Q: What does SCAN+rVV10 give for ZrV5Au2 in No. 115 (remark: doubtful: it includes the strain energy of another functional's geometry)?
A: The mixing enthalpy with respect to Pm-3n V3Au and Pm-3n Zr3Au is 79.56 meV/atom.